Simulation summary

Within DFT-PBEsol, NiFeB₂ in Pmc2₁ (shear strain of +1.5% between the [001] and [010] directions) is found to have an energy relative to the unstrained cell of 0.843 meV/atom and a shear stress of 2.345 GPa.